With PET-OMat-S (machine-learned potential), we obtain for Fe2Sr3O4F2 (I4/mmm) a Voigt–Reuss–Hill shear modulus of 35.09 GPa, a Young's modulus E in the Hill approximation of 92.04 GPa, a C11 of 161.9 GPa, a C12 of 60.67 GPa, a C13 of 40.88 GPa and a C33 of 132.1 GPa.